Simulation summary

According to PBEsol, a random distribution of Pt on the Ir sublattice of Ir [Fm-3m] (25.0 defects per 100 lattice sites) has a DOS at E<sub>F</sub> of 1.1 states/(eV atom).
According to LDA on PBEsol geometries, a random distribution of Co on the Si sublattice of CoSi<sub>2</sub> [Fm-3m] (starting from ferromagnetic order, with defects on 18% of silicon positions, or 12.1 out of 100 sites in the crystal) has a DOS at E<sub>F</sub> of 0.65 states/(eV atom).
At the LDA on PBEsol geometries level, a random distribution of Ta on the Ru sublattice of Ru [P6<sub>3</sub>/mmc] (6.2 defects per 100 lattice sites) shows a DOS at E<sub>F</sub> of 0.79 states/(eV atom).
According to PBEsol + non-self-consistent spin-orbit coupling on rescaled r²SCAN geometries, an isolated [2-1-10] wire in vacuum, 1.2 nm in diameter, of Pd<sub>2</sub>Al<sub>3</sub> [P-3m1] (30-atom Al<sub>18</sub>Pd<sub>12</sub> repeat unit) has a DOS at E<sub>F</sub> of 0.354 states/(eV atom).
According to PBEsol, amorphous Ru<sub>36</sub>Ta<sub>24</sub>C<sub>40</sub> (a-Ru<sub>36</sub>Ta<sub>24</sub>C<sub>40</sub>) (quenched from the melt) (remark: some light atoms bonded to each other; a learned potential made the glass) has a DOS at E<sub>F</sub> of 0.48 states/(eV atom).
At the r²SCAN on PBEsol geometries level, a random distribution of Mg on the Al sublattice of RhAl [Pm-3m] (Al-site fraction 50%, overall site fraction 25.0/100) shows a DOS at E<sub>F</sub> of 0.27 states/(eV atom).
According to r2SCAN, a free-standing (100) slab, 0.23 nm thick, of HfN [Fm-3m] (thickness of 1 atomic plane) (remark: magnetic here, unlike the bulk, perhaps spuriously; functionals differ widely on its moments; another spin state competes) has a DOS at E<sub>F</sub> of 0.287 states/(eV atom).
According to r²SCAN on PBEsol geometries, randomly placed Mn atoms on Cu sites in Cu [Fm-3m] (2.9 per 100 lattice sites, begun with parallel moments) (remark: from only two cells; this functional tends to overestimate metals' moments) has a DOS at E<sub>F</sub> of 0.30 states/(eV atom).